Q: What does r2SCAN meta-GGA give for the (0001) surface of La6Ir2Pt (P-31m)?
A: The work function Φ is 3.12 eV.

Q: What does r2SCAN meta-GGA give for Nb2NiSi2 (C2/m)?
A: The K0 is 214 GPa.

Q: What does r2SCAN meta-GGA give for Zr₄ON₃ (#65)?
A: The shear modulus μ is 131 GPa and the modulus of elasticity in tension is 332 GPa.

Q: What does r2SCAN+rVV10 give for a (1 0 3) slab of AgGe₂Te₃ (#71)?
A: The work function Φ is 4.91 eV.